Formula	Case	Functional	Result
second intermediate in the aqueous cleavage of the Si-C bond of Si(OH)3-CH3 (a cluster model of a low-k organosilicate) by acid hydrolysis with H3O⁺	2 further explicit waters, etchant at 1 mol/L, dissociative path; at this point: with the bond broken and nothing in its place	B3LYP-D4/C-PCM	Si-C distance (bond to the leaving group) 3.108 Å
reaction of SiCl(CH3)2(NH2) with NH3 to form SiCl(CH3)(NH2)2 and CH4 in the gas phase	-	ωB97X-D3(BJ)	Si-C distance (reacting bond in the first reactant) 1.86 Å; Si-C Mayer bond order (reacting bond in the first reactant) 1.16; Hirshfeld charge on the Si in the first reactant 0.41 e; H-N distance (reacting bond in the second reactant) 1.01 Å; H-N Mayer bond order (reacting bond in the second reactant) 1.00
transition state of the gas-phase ligand exchange Mo(CH2CHCH2)Cp(CO)2 + SiH(CH3)3 → MoHCp(CO)2 + Si(CH2CHCH2)(CH3)3	singlet PES	ωB97X-D3(BJ)	Si-C distance (forming bond) 2.13 Å; Si-C Mayer bond order (forming bond) 0.61
second transition state in the aqueous cleavage of the Si-C bond of SiF3-C(SiH3)3 (a cluster model of SiC or SiCO) by HF	3 further explicit waters, etchant at 1 mol/L, associative path; at this point: Si-C breaks and H transfer	B3LYP-D4/C-PCM	Si-C distance (bond to the leaving group) 2.927 Å; magnitude of the imaginary frequency 206 cm-1
reactant complex of the gas-phase reaction MoH2Cp2 + SiF(OSiH3)3 → MoH2CpF + Si(OSiH3)3(cyclo[CHCHCHCHCH])	singlet; second reactant: a molecular model of a fluoride; surface modeled: silica	ωB97X-D3(BJ)	Si-C distance (bond that the reaction forms) 3.91 Å; Si-C Mayer bond order (bond that the reaction forms) 0.00